formula, case, method, remark, BE(Cu 2p3/2) relative to the Fermi edge with single-line experimental calibration [eV], XPS chemical shift of Cu 2p3/2 from the substrate component [eV], Cu 2p3/2 initial-state shift vs. the substrate line [eV], final-state component of the Cu 2p3/2 CLS (referenced to the substrate line) [eV]
bare (100)-oriented copper surface, "surface Cu atom (bonded to 8 Cu, and to N of the adsorbate; level with the adsorbate-free surface's top heavy atom; one of 4 alike) beside reacted NF3 (split into FN (on Cu) and 2 × F (on Cu)), surface coverage 0.99 nm⁻²", r²SCAN ΔSCF on r²SCAN+rVV10 geometries, "its lab check passed, but had no case like this; other products may be lower", 932.49, -0.31, -0.36, 0.05